Q: What does LDA give for Ti₃SeTe₅ (space group P3m1) (+4.5% shear strain between [1-100] and [11-20])?
A: The density of states within about 0.2 eV of the Fermi level is 0.490 states/eV per atom.

Q: What does LDA give for SrIr₃In₂ (space group P6/mmm)?
A: The density of states within about 0.2 eV of the Fermi level is 0.652 states/eV per atom.

Q: What does PBEsol give for PtZn7 (space group Fm-3m) (+1.5% biaxial strain in the (110) plane)?
A: The density of states within about 0.2 eV of the Fermi level is 0.241 states/eV per atom.

Task: estimate the LAK result for MgPt₅P (space group P4/mmm).
Answer: density of states within about 0.2 eV of the Fermi level 0.399 states/eV per atom

Q: What does LDA give for Pt₅SnSb (space group P4/mmm) (at 3 GPa)?
A: The density of states within about 0.2 eV of the Fermi level is 0.437 states/eV per atom.

Task: estimate the BEEF-vdW result for Cu (space group Im3̄m).
Answer: density of states within about 0.2 eV of the Fermi level 0.315 states/eV per atom, mean Fermi velocity 10.97 10⁵ m/s and energy relative to the fcc structure 27.94 meV/atom

Q: What does r2SCAN give for WMoRuNi (space group Pmm2) (-0.8% uniaxial strain along [010])?
A: The density of states within about 0.2 eV of the Fermi level is 0.919 states/eV per atom, the mean Fermi velocity is 3.497 10⁵ m/s, the energy relative to the unstrained cell is 1.014 meV/atom and the uniaxial stress, positive in tension is -2.864 GPa.

Task: estimate the PBEsol result for WRhCoCu (space group F4̄3m).
Answer: density of states within about 0.2 eV of the Fermi level 0.899 states/eV per atom, mean Fermi velocity 2.092 10⁵ m/s, spin polarisation near the Fermi level 19.00 % and largest spin moment on one atom 0.439 μB